spinel Ni2MnO4 was studied in SevenNet-l3i5 (machine-learned potential) (remark: not the ground state), where its speed of sound (longitudinal, polycrystalline) equals 6.203 km s⁻¹, its polycrystalline shear wave velocity equals 2.834 km s⁻¹ and its elastic-constant Debye temperature TD equals 435.4 K.
Within PBEsol, Mg2Cd3O5 [Imm2] (on the lattice of Mg2Zn3O5) is found to have an electron effective mass m* of 0.19 m₀.
As measured, unstrained HfN (fcc, Fm-3m) has a density of 13.94 g/cm³. Within LDA, rocksalt hafnium(III) nitride [Fm-3m, cubic] ((001)-plane biaxial strain: +1.5%) is found to have a density ρ of 14.02 g/cc, an average nearest-neighbour interatomic distance of 2.221 Å, a minimum first-shell distance around N of 2.221 Å, a longest N–X distance (X = first-shell neighbor) of 2.265 Å and a relative change in the (001) interplanar spacing of -0.476 %.
Within PBE+D3(BJ), B4N3Sb [P-6m2] (remark: doubtful) is found to have a c of 13.11 Å.